Computed values

transition-state theory on optB88-vdW//r²SCAN+rVV10 run on dried a-SiO2 substrate with strained Si exposed at the surface and free OH at 1.4 groups/nm², reaction MoO2Cl2 → MoO2Cl2* (in which the surface's O-Si bond parts) at a full inhibitor layer of aniline (bound by aniline → C6H6N* + H*; 1.4 per nm²), less one molecule per cell,, 1.45 nm² slab cell, gas phase at 10 Pa (remark: not checked against measurements; an unconfirmed saddle; one patch of a glass that a learned potential made; the product can fall back, so it assumes a further step that takes 1 s; the slab has a lower form; with estimated vibrations) finished: log10 of the site-normalized net reaction rate in s⁻¹ at 250 °C, with competing channels neglected = 3.7, log10 of the site-normalized net reaction rate in s⁻¹ at 400 °C, with competing channels neglected = 0.6, log10 of the site-normalized net reaction rate in s⁻¹ at 550 °C, with competing channels neglected = -1.9
transition-state theory on r²SCAN+rVV10 run on non-crystalline Si3N4 with 4.3 surface NH2 and 4.3 surface NH per square nanometer, reaction N-H* + Ta(NMe2)5 → N-Ta(NMe2)4* + HNMe2 (Ta(NMe2)5 = pentakis(dimethylamido)tantalum), 1.16 nm² slab cell, gas phase at 10 Pa (remark: this method missed its lab check on sticking probabilities; its edge-sharing tetrahedra may be unusually reactive; one patch of a glass that a learned potential made; the slab has a lower form) finished: log10 of the site-normalized net reaction rate in s⁻¹ at 150 °C, with competing channels neglected = 1.2, log10 of the site-normalized net reaction rate in s⁻¹ at 250 °C, with competing channels neglected = 0.3, log10 of the site-normalized net reaction rate in s⁻¹ at 350 °C, with competing channels neglected = -0.3, log10 of the site-normalized net reaction rate in s⁻¹ at 450 °C, with competing channels neglected = -0.7